DFT results

Co₃Fe (space group P6₃/mmc) / EAM (force field) / incompressibility: 171 GPa
Mg₄Pt₃Zn (space group P4/mmm) / PET-OMat-S (machine-learned potential) / formation energy per atom: -0.68 eV/atom
In2PAs (space group P-4m2) / PBEsol / lowest optical phonon frequency at Γ (imaginary shown as negative): 59.07 cm⁻¹
Rb₂Si₂Se₅ (space group C2/c) / r2SCAN / cell parameter a: 16.07 Å / length of lattice vector b: 16.06 Å / cell length c: 9.440 Å / mass per unit volume: 3.501 g/cm3 / mean NN distance: 2.501 Å / conventional unit cell angle β: 104.3 deg
Au₂SnBi (space group P6̄m2) / rMS-RPBEl (remark: doubtful: it includes the strain energy of another functional's geometry) / formation energy per atom: -0.15 eV/atom
Nb₈Co₄SnSb₃ (space group Cm) / HSE06 / N(E) within ~0.4 eV of EF: 0.379 states/eV per atom
Y₃Ru₂Zn₄ (space group C2/m) / PBEsol / V/N: 18.6 Å³ per atom
Re₃Se₂Te₄ (space group P6̄m2), on the lattice of W3Se2Te4 / rev-vdW-DF2 / N(E) within ~0.2 eV of EF: 0.969 states/eV per atom
TiV₄Nb (space group F4̄3m) / OFR2 / N(E) within ~0.2 eV of EF: 1.940 states/eV per atom
C2H6IN (space group Pbca) / rVV10 / V/N: 11.8 Å³ per atom
LaCoGe (space group P4/nmm), spins ferromagnetic / vdW-DF-cx / N(E) within ~0.4 eV of EF: 0.782 states/eV per atom / DOS spin polarization near EF: 10.33 % / largest on-site spin moment: 0.409 μB
IrRhCoCu (space group P3m1) / SevenNet-l3i5 (machine-learned potential) / formation energy per atom: 0.01 eV/atom
InGeS₃ (space group P3̄1m) / r2SCAN+D3(BJ) / incompressibility: 35 GPa
Co₂RuNi₂Al₅ (space group P4mm) / SevenNet-l3i5 (machine-learned potential) / V/N: 12.3 Å³ per atom
CrB-type ScSi, +2% biaxial strain in the (100) plane / HSE12s / N(E) within ~0.2 eV of EF: 0.416 states/eV per atom / Fermi-surface average of vF: 5.734 10⁵ m/s
Mn2Fe4SiGe (space group P4/mmm) / SevenNet-0 (machine-learned potential) / V/N: 11.3 Å³ per atom